1. SrCa5Ag6 (space group #10), V(Ca)^{0} center (site 2 of 3), 24-atom cell, chemical potentials of the pure elements: HSE (remark: doubtful: it includes the strain energy of another functional's geometry) ΔEf 0.68 eV
2. VW4CN4 (space group #156), N(C)^{0} center, 40-atom cell, chemical potentials of the pure elements: GGA-PBEsol ΔEf 0.01 eV
3. MgY2HfO6 (space group #146), Mg(Hf)^{0} center, 40-atom cell, chemical potentials of the pure elements: GGA-PBEsol ΔEf 7.61 eV
4. SrPbTeO6 (space group P312), neutral Pb interstitial, 27-atom cell, from the pure elements: rev-vdW-DF2 (remark: doubtful: it includes the strain energy of another functional's geometry) ΔEf 0.86 eV